Computed values

compound, space group, theory, result
Ca3MgSn2, Ibam, r²SCAN, per-atom electron population of the occupied Sn(5s) states 1.7; centroid of the occupied Sn 5s PDOS (E_VBM = 0) -6.79 eV; per-atom electron population of the occupied Sn(5p) states 4.5; centroid of the occupied Sn 5p PDOS (E_VBM = 0) -1.25 eV
LaVSb3, Pbcm, r2SCAN+rVV10, per-atom electron population of the occupied La(5d) states 2.2; normalized first moment of the occupied La 5d projected density of states about EF -2.73 eV; per-atom electron population of the occupied La(4f) states 0.2; normalized first moment of the occupied La 4f projected density of states about EF -1.61 eV; per-atom electron population of the occupied V(3d) states 4.0; normalized first moment of the occupied V 3d projected density of states about EF -1.42 eV